Computed values

Task: estimate the r2SCAN result for a substitutional O impurity at the As site in ZB AsGa (defect charge of +1).
Answer: O off-centering distance d$_{off}$ 0.49 Å

Task: estimate the r2SCAN result for a substitutional O dopant in diamond (C) (uncharged, 2 unpaired e⁻).
Answer: O off-centering distance d$_{off}$ 0.33 Å

Task: estimate the r2SCAN result for a substitutional O impurity at the C site in 4H-CSi [P6$_{3}$mc, #186] (4H phase, O displaced from the C h site on relaxation, charge-neutral defect).
Answer: O off-centering distance d$_{off}$ 0.73 Å